harmonic transition-state theory on rev-vdW-DF2 gives the reaction (Cp)* → cyclo[CCHCHCHCH]* + H* on Si-terminated MnP-type RhSi(011) (axes b < a < c) (remark: this method missed its lab check on barriers; the barrier may be too low, as DFT didn't follow the whole path) a log10 of the forward rate constant in s⁻¹ at 200 °C of 1.5, a log10 of the forward rate constant in s⁻¹ at 300 °C of 3.4, a log10 of the forward rate constant in s⁻¹ at 400 °C of 4.8 and a log10 of the backward rate constant in site⁻¹ s⁻¹ at 300 °C and unit coverages of 5.6.

harmonic transition-state theory on r²SCAN+rVV10//rev-vdW-DF2 predicts that the reaction RuCp2* + O* → Ru(Cp)* + cyclo[CH(O)CHCHCHCH]* on Ru(0001) (remark: the same calculation in rev-vdW-DF2 missed its lab check on barriers; the path may rise further; only an estimate, as no saddle converged) has a base-10 logarithm of the per-site forward rate constant in s⁻¹ at 200 °C and unit coverages of -1.5, a base-10 logarithm of the per-site forward rate constant in s⁻¹ at 300 °C and unit coverages of 0.9, a base-10 logarithm of the per-site forward rate constant in s⁻¹ at 400 °C and unit coverages of 2.6 and a log10 of the backward rate constant in site⁻¹ s⁻¹ at 300 °C and unit coverages of -5.9.

harmonic transition-state theory on rev-vdW-DF2 predicts that the reaction Mo(CH3)Cl2* → MoCl2* + CH3* on Mo(110) (remark: this method missed its lab check on barriers) has a log10 of the forward rate constant in s⁻¹ at 200 °C of 12.4, a log10 of the forward rate constant in s⁻¹ at 300 °C of 12.5, a log10 of the forward rate constant in s⁻¹ at 400 °C of 12.5 and a log10 of the backward rate constant in site⁻¹ s⁻¹ at 300 °C and unit coverages of 5.7.

harmonic transition-state theory on RPBE//rev-vdW-DF2 gives the elementary step SiF3I* + * → SiF3* + I* on NiSi2(111) with Si termination (remark: the reactant is unbound in this method, so this means little) a log10 of the forward rate constant in s⁻¹ at 200 °C of 5.8, a log10 of the forward rate constant in s⁻¹ at 300 °C of 7.0 and a log10 of the forward rate constant in s⁻¹ at 400 °C of 7.7.

harmonic transition-state theory on RPBE//rev-vdW-DF2 predicts that Si3H8* + F* → SiH3SiH2SiH2* + HF* on the Si-terminated PtSi(011) surface (b < a < c) (remark: only an estimate, as no saddle converged) has a base-10 logarithm of the per-site forward rate constant in s⁻¹ at 200 °C and unit coverages of -7.1, a base-10 logarithm of the per-site forward rate constant in s⁻¹ at 300 °C and unit coverages of -3.7, a base-10 logarithm of the per-site forward rate constant in s⁻¹ at 400 °C and unit coverages of -1.3 and a log10 of the backward rate constant in site⁻¹ s⁻¹ at 300 °C and unit coverages of 2.9.

harmonic transition-state theory on r²SCAN+rVV10//rev-vdW-DF2 predicts that splitting of Rh(CH2CHCH2)(CO)2* into co-products Rh(CO)2* and CH2CHCH2* on the (211) face of rhodium (remark: the same calculation in rev-vdW-DF2 missed its lab check on barriers; an earlier saddle may be higher; the slab's lower magnetic state isn't used) has a log10 of the forward rate constant in s⁻¹ at 200 °C of 12.2, a log10 of the forward rate constant in s⁻¹ at 300 °C of 12.4, a log10 of the forward rate constant in s⁻¹ at 400 °C of 12.5, a log10 of the backward rate constant in site⁻¹ s⁻¹ at 300 °C and unit coverages of 8.5 and a log10 of the fraction of gas-phase collisions with the surface that lead to reaction at 300 °C of 0.0.

harmonic transition-state theory on r²SCAN+rVV10//rev-vdW-DF2 predicts that the reaction TiCpNCl* → TiCpN* + Cl* on N/Ti-terminated TiN(100) (remark: the same calculation in rev-vdW-DF2 missed its lab check on barriers) has a log10 of the forward rate constant in s⁻¹ at 200 °C of 0.3, a log10 of the forward rate constant in s⁻¹ at 300 °C of 2.5, a log10 of the forward rate constant in s⁻¹ at 400 °C of 4.1 and a log10 of the backward rate constant in site⁻¹ s⁻¹ at 300 °C and unit coverages of 8.6.

harmonic transition-state theory on r²SCAN+rVV10//rev-vdW-DF2 predicts that the reaction HCHO* → CH2* + O* on Al/Rh-terminated RhAl(110) (remark: the same calculation in rev-vdW-DF2 missed its lab check on barriers) has a log10 of the forward rate constant in s⁻¹ at 200 °C of 8.3, a log10 of the forward rate constant in s⁻¹ at 300 °C of 9.1, a log10 of the forward rate constant in s⁻¹ at 400 °C of 9.7, a log10 of the backward rate constant in site⁻¹ s⁻¹ at 300 °C and unit coverages of 4.2 and a log10 of the fraction of gas-phase collisions with the surface that lead to reaction at 300 °C of 0.0.

harmonic transition-state theory on optB88-vdW//rev-vdW-DF2 gives the reaction CoCp(CO)2* + O* → CoCp(CO)* + CO2* on Co(0001) (remark: the same calculation in rev-vdW-DF2 missed its lab check on barriers; only an estimate, as no saddle converged) a base-10 logarithm of the per-site forward rate constant in s⁻¹ at 200 °C and unit coverages of 3.7, a base-10 logarithm of the per-site forward rate constant in s⁻¹ at 300 °C and unit coverages of 5.4, a base-10 logarithm of the per-site forward rate constant in s⁻¹ at 400 °C and unit coverages of 6.6 and a log10 of the backward rate constant in site⁻¹ s⁻¹ at 300 °C and unit coverages of 9.8.

harmonic transition-state theory on r²SCAN+rVV10//rev-vdW-DF2 gives the elementary step Al(CH3)3* + NiCl2* → Al(CH3)3Cl* + NiCl* on Al/Ni-terminated NiAl(110) (remark: the same calculation in rev-vdW-DF2 missed its lab check on barriers; close to its periodic image, so may depend on the cell's size; a lower path, on which other bonds change too, may exist; only an estimate, as no saddle converged; further bonds break past the saddle) a base-10 logarithm of the per-site forward rate constant in s⁻¹ at 200 °C and unit coverages of 3.6, a base-10 logarithm of the per-site forward rate constant in s⁻¹ at 300 °C and unit coverages of 5.0, a base-10 logarithm of the per-site forward rate constant in s⁻¹ at 400 °C and unit coverages of 6.0 and a log10 of the backward rate constant in site⁻¹ s⁻¹ at 300 °C and unit coverages of 9.5.

harmonic transition-state theory on rev-vdW-DF2 gives the reaction CuO(Cp)* → Cu(Cp)* + O* on Cu(111) (remark: this method missed its lab check on barriers; the saddle has no imaginary mode on a rigid slab) a log10 of the forward rate constant in s⁻¹ at 200 °C of 9.0, a log10 of the forward rate constant in s⁻¹ at 300 °C of 9.6, a log10 of the forward rate constant in s⁻¹ at 400 °C of 10.0 and a log10 of the backward rate constant in site⁻¹ s⁻¹ at 300 °C and unit coverages of 10.4.

harmonic transition-state theory on optB88-vdW//rev-vdW-DF2 gives ScI* + H* → Sc* + HI* on Al3Sc(111) (mixed Al/Sc termination) (remark: the same calculation in rev-vdW-DF2 missed its lab check on barriers; no saddle, and the path may rise further) a base-10 logarithm of the per-site forward rate constant in s⁻¹ at 200 °C and unit coverages of -15.1, a base-10 logarithm of the per-site forward rate constant in s⁻¹ at 300 °C and unit coverages of -9.9 and a base-10 logarithm of the per-site forward rate constant in s⁻¹ at 400 °C and unit coverages of -6.3.